MS-B86bl gives MnCo2InN in P4/mmm an electronic density of states near the Fermi level (within about 0.2 eV) of 0.564 states/eV per atom, a spin polarisation near the Fermi level of -37.86 % and a maximum site-projected spin moment of 2.940 Bohr magnetons. r2SCAN+D3(BJ) gives Mo3Se4Te2 in P3m1 (at 3 GPa) a volume of 21.4 Å^3/atom. TM gives CoNiPd2 in P-6m2 a net magnetization of 0.82 μ_B/atom. rVV10 predicts that AlBi2Se4 in R-3m (keeping the InBi2Se4 lattice) has a K_0 of 25 GPa.